First-principles data

compound & case & theory & remark & result \\
\hline
Si3H8* dissociation to SiH3SiH2SiH2* + H* on the (10-12) face of Si-terminated NbSi2 carrying 3.9 N(CH3)2 per nm² & simulation cell of 1.53 nm² in the surface plane & rev-vdW-DF2 & this method missed its lab check on clean surfaces' barriers; the layer rearranges into a higher form than its reference, and a lower one may exist; an adsorbate has partly split; an adsorbed state may be short-lived; the surface itself rearranges & reverse activation barrier from the separately adsorbed products 0.66 eV \\
the reaction SiHCl3* → SiHCl2* + Cl* on Si-terminated tetragonal WSi2(112) precovered with 14.5 Si per nm² & 1.24 nm² cell & RPBE//rev-vdW-DF2 & the surface itself rearranges; an adsorbed state may be short-lived; the search may have missed a lower arrangement of the layer; the saddle is mainly another motion than the bond's breaking & reverse activation barrier from the separately adsorbed products 1.84 eV \\
*BH3 → *BH2 + *H on Ru(0001) predosed with fluorine to 11.8 atoms nm⁻² & simulation cell of 1.02 nm² in the surface plane & r2SCAN+rVV10//rev-vdW-DF2 & the same calculation in rev-vdW-DF2 missed its lab check on clean surfaces' barriers; the barrier may be too high, as the path starts above the reactants' lowest state & reverse activation barrier from the separately adsorbed products 0.40 eV \\
*CH3OH → *CH2OH + *H on Rh(111) predosed with oxygen to 11.9 atoms nm⁻² & simulation cell of 1.01 nm² in the surface plane & optB88-vdW//rev-vdW-DF2 & the same calculation in rev-vdW-DF2 missed its lab check on clean surfaces' barriers; the layer rearranges into a higher form than its reference, and a lower one may exist; the barrier may be too high, as the path starts above the reactants' lowest state & reverse activation barrier from the separately adsorbed products 0.30 eV \\
reaction Ni(CH2CHCH2)(Cp)* → Ni(cyclo[CCHCHCHCH])(CH2CHCH2)* + H* on Al/Ni-terminated NiAl(110) precovered with 0.6 Ni(Cp) per nm² & simulation cell of 1.64 nm² in the surface plane & RPBE//rev-vdW-DF2 & an adsorbate's ring lies on the surface, and has nearly left its metal; DFT didn't follow the whole path & reverse activation barrier from the separately adsorbed products 1.16 eV \\
cleavage of SiHCl3* into SiHCl2* and Cl* on the (111) face of Ni/Si-terminated NiSi predosed with 1.9 Me-amd per square nanometre & 1.54 nm² cell, Me-amd: N,N'-dimethylacetamidinate & RPBE//rev-vdW-DF2 & the layer rearranges into a higher form than its reference, and a lower one may exist; the search may have missed a lower arrangement of the layer; the path may rise further; only an estimate, as no saddle converged & reverse activation barrier from the separately adsorbed products 2.97 eV; energy of the transition state relative to the gas-phase reactant 1.27 eV \\
elementary step SiHCl3(ads) → SiCl3(ads) + H(ads) on PF3-precovered (2.9 nm⁻²) δ-Ni2Si(100) with Ni termination, indexed in the b < a < c setting & simulation cell of 1.05 nm² in the surface plane & r2SCAN+rVV10//rev-vdW-DF2 & the same calculation in rev-vdW-DF2 missed its lab check on clean surfaces' barriers; the layer rearranges into a higher form than its reference, and a lower one may exist & reverse activation barrier from the separately adsorbed products 0.65 eV; energy of the transition state relative to the gas-phase reactant -1.41 eV; energy of the transition state less that on the clean surface, both relative to the gas 0.34 eV \\
reaction Si3H8* → SiH3SiH2* + SiH3* on Si-terminated IrSi(011) (axes b < a < c) precovered with 8.9 Cl per nm² & simulation cell of 1.57 nm² in the surface plane & RPBE//rev-vdW-DF2 & only an estimate, as no saddle converged & reverse activation barrier from the separately adsorbed products 3.30 eV; energy of the transition state relative to the gas-phase reactant 3.08 eV \\